compound	system	theory	remark	BE(W 4f7/2) relative to the Fermi edge with single-line experimental calibration [eV]	W 4f7/2 BE shift from the substrate signal [eV]
pristine tungsten (110) substrate	surface W atom (bonded to H and 10 W, and to S of the adsorbate; 0.1 Å above the adsorbate-free surface's top heavy atom) beside reacted MeSH (split into CH3S (on W) and H (on W)), coverage 0.88 per nm²	RPBE ΔSCF on r2SCAN+rVV10 geometries	its lab check passed, but had no case like this; other products may be lower	31.33	-0.06